DFT results

Calculations on the B8 MgTe(10-10) surface (film thickness 14.7 Å) with HSEsol yield an electron affinity χ of 4.27 eV.
With r²SCAN, we obtain for the (110) surface of SnSeS (Imma) (8.0 Å film) an ionization energy of 6.05 eV.
With r²SCAN, we obtain for the hexagonal Gd2O3(0001) surface (#164) (film thickness 17.3 Å) an electron affinity χ of 1.76 eV. In experiments on Gd2O3 (Ia-3), the electron affinity is 2.5 eV.
Calculations on In at the Sn position in orthorhombic AgCu2Sn (#31) (on 1 of 8 sublattice sites) with GGA-PBEsol yield a lattice constant a of 4.424 angstrom, a b-axis lattice constant of 4.992 angstrom, a c-axis length of 5.537 angstrom, an avg. dopant–NN distance (12 neighbors) of 2.796 angstrom and a change in cell volume per atom of -0.249 %.